Calculated properties

a-SiO2, reaction Si-O + HF → Si-F + H-O of one molecule with one Si-O bond, attack at the Si of one SiO4 unit, 1.65 Å bond picked for low final-state energy, leaving O shared by 2 Si with a bridging angle of 157° by r2SCAN+rVV10 (remark: barely checked against measurements; a learned potential made the glass; probably about 0.2 eV too low, to judge by coupled cluster on molecules) → transition-state energy (relative to the free gas and the empty glass) 0.58 eV, activation barrier (from the molecule's lowest state beside the bond) 0.87 eV
amorphous Si3N4 surface with 4.3 NH2 nm⁻² and 4.3 NH nm⁻², reaction [C11H19O2]* + MoO2Cl2 → Cl* + [C11H19O2]MoO2Cl at a full inhibitor layer of 2,2,6,6-tetramethyl-3,5-heptanedione (enol) (bound by Hthd + NH2* → C11H19O2* + NH3; 1.7 per nm²), less one molecule per cell,, slab cell with a surface area of 1.16 nm² by r2SCAN+rVV10 (remark: not checked against measurements; its edge-sharing tetrahedra may be unusually reactive; one patch of a glass that a learned potential made; the reference layer relaxed to a lower form; the slab has a lower form) → transition-state energy (relative to the separated reactants) 1.78 eV, activation barrier (from the adsorbed state) 2.86 eV, reaction energy (from the separated reactants to the adsorbed products) -1.20 eV, reaction energy (from the separated reactants to the separated products) -0.03 eV
W(110) (clean surface), reaction [C2H5O]* + Hf(OtBu)4 → OtBu* + [C2H5O]Hf(OtBu)3 (Hf(OtBu)4 = tetrakis(tert-butoxo)hafnium) at a full inhibitor layer of ethanol (bound by EtOH → C2H5O* + ½ H2; 6.7 per nm²), slab cell with a surface area of 1.48 nm² by rev-vdW-DF2//r2SCAN+rVV10 (remark: not checked against measurements; from a constrained structure, not a true saddle) → transition-state energy (relative to the separated reactants) 4.97 eV, activation barrier (from the adsorbed state) 5.66 eV
amorphous Al2O3 with 7.2 OH per nm², reaction [C5H9O2]* + MoO2Cl2 → Cl* + [C5H9O2]MoO2Cl at a full inhibitor layer of pivalic acid (bound by tBuCOOH + OH* → C5H9O2* + H2O; 3.6 per nm²), less one molecule per cell,, 1.11 nm² cell by ωB97M-V//r2SCAN+rVV10 (remark: not checked against measurements; from a constrained structure, not a true saddle; one patch of a glass that a learned potential made; the products lie above the transition state; the slab has a lower form) → transition-state energy (relative to the separated reactants) 0.71 eV
bare Ru(0001), reaction Ru(acac)2(CO)2 → Ru(acac)2(CO)* + CO* (Ru(acac)2(CO)2 = bis(acetylacetonato)dicarbonylruthenium) at a full inhibitor layer of aniline (bound by aniline → C6H6N* + ½ H2; 1.9 per nm²), 1.57 nm² cell by optB88-vdW//r2SCAN+rVV10 (remark: not checked against measurements) → transition-state energy (relative to the separated reactants) -1.86 eV, activation barrier (from the adsorbed state) 0.19 eV, shift of the transition-state energy by the inhibitor (inhibited less uninhibited surface, each at its best site) 1.01 eV, reaction energy (from the separated reactants to the adsorbed products) -2.10 eV